Crystal; Symmetry; System; Theory; Remark; Smallest-magnitude principal value of the ¹⁷O hyperfine tensor [MHz]; Principal component of A(¹⁷O) with the second-largest magnitude [MHz]; Principal component of A(¹⁷O) with the largest absolute value [MHz]; Core-polarisation term of the isotropic ¹⁷O HFCC [MHz]
beta-gallium(III) oxide; C2/m; zirconium on the gallium site next to the oxygen self-interstitial, charge 0, spin 1/2, on the Ga site with 6 O at a mean 2.00 Å, about C1 symmetry, nucleus: O with 3 Ga at 1.81 to 1.97 Å, 4.41 Å from the atom with the most spin; HSE; this charge is never the stable one; -9.10; -9.22; -22.1; 3.31
α-aluminum oxide; R-3c; platinum in an interstitial position, charge -1, spin 1/2, about C1 symmetry, nucleus: O with 3 Al at 1.81 to 1.99 Å and 1 Pt at 2.15 Å, 2.15 Å from the atom with the most spin; HSE; this charge is never the stable one; -89.5; -89.8; -167; 20.6
polar orthorhombic hafnia; Pca21; carbon on the oxygen site next to carbon on the oxygen site, charge +1, spin 1/2, on the O site with 4 Hf at a mean 2.18 Å and the O site with 4 Hf at a mean 2.18 Å, about C1 symmetry, nucleus: O with 3 Hf at 2.05 to 2.12 Å, 2.7 Å from the atom with the most spin; HSE; the electron may be partly the host's own; -4.47; -4.83; -16.7; 2.79
low quartz (silicon dioxide); -; sulfur on the oxygen site next to a silicon vacancy defect, charge -1, spin 1/2, about C1 symmetry, nucleus: O with 2 Si at 1.61 to 1.80 Å, part of the defect, 2.74 Å from the atom with the most spin; HSE; this charge is never the stable one; 0.59; 2.50; 2.82; 0.28